Calculated properties

Within rev-vdW-DF2, Bi8O8TeSe3 (C2/m, No. 12) (remark: doubtful: it includes the strain energy of another functional's geometry) is found to have an energy of mixing ΔE_mix (reference states: Bi2O2Se and Bi2O2Te, both in space group I4/mmm) of 5.593 meV/atom.